Computed values

## restructured surface of fluorine-containing amorphous HfO2 following uptake of 5.0 HF per nm², removal of one surface atom as HfF4(g), 1.20 nm² cell
r2SCAN+rVV10 results
remark: not checked against measurements; a rebuilt layer, which a real surface needn't reach; an upper bound; one patch of a glass that a learned potential made
removal energy (at the easiest site found, with any ligands taken from the surface): 5.26 eV

## bare Ir(111) following chlorine adsorption, 7.9 × 10¹⁴ cm⁻² Cl added, removal of one surface atom as IrCl3(g), 0.76 nm² cell
r2SCAN+rVV10 results
remark: not checked against measurements; an upper bound
removal energy (at the easiest site found, with any ligands taken from the surface): 6.85 eV

## hydroxylated bixbyite In2O3(111), with 3.4 bridging OH per nm², after adsorbing 4.5 HCl per nm², removal of one surface atom as H2O(g), 1.78 nm² cell
rev-vdW-DF2//r2SCAN+rVV10 results
remark: not checked against measurements; a rebuilt layer, which a real surface needn't reach; an upper bound
removal energy (at the easiest site found, with any ligands taken from the surface): 0.67 eV

## initially unpassivated cubic TaN(100) with chlorine adsorbed to an areal density of 7.8 atoms/nm², removal of one surface atom as TaCl5(g), 0.77 nm² cell
RPBE//r2SCAN+rVV10 results
remark: not checked against measurements; an upper bound; r2SCAN+rVV10's magnetism here may be an artefact; the starting surface has a lower form
removal energy (at the easiest site found, with any ligands taken from the surface): 2.02 eV

## 1L MoS2, oxygen-for-sulfur substitution, 5.7 atoms/nm², removal of one surface atom as MoO3(g), 1.40 nm² cell
HSE06//r2SCAN+rVV10 results
remark: not checked against measurements; an upper bound
removal energy (at the easiest site found, with any ligands taken from the surface): 11.54 eV

## clean (100) surface of MgO following HF adsorption to a coverage of 5.7 molecules/nm², removal of one surface atom as MgF2(g), 1.41 nm² cell
HSE06//r2SCAN+rVV10 results
remark: not checked against measurements; a rebuilt layer, which a real surface needn't reach; an upper bound
removal energy (at the easiest site found, with any ligands taken from the surface): 5.74 eV

## initially bare anatase TiO2(101) surface at an adsorbed HCl coverage of 2.6 nm⁻², removal of one surface atom as H2O(g), 1.16 nm² cell
rev-vdW-DF2//r2SCAN+rVV10 results
remark: not checked against measurements; an upper bound
removal energy (at the easiest site found, with any ligands taken from the surface): 1.16 eV

## HF-dosed fluorinated α-Al2O3(0001), 15.3 bridging F/nm² before dosing and 0.7 HF/nm² adsorbed, removal of one surface atom as AlF3(g), 1.37 nm² cell
r2SCAN+rVV10 results
remark: not checked against measurements; an upper bound
removal energy (at the easiest site found, with any ligands taken from the surface): 3.78 eV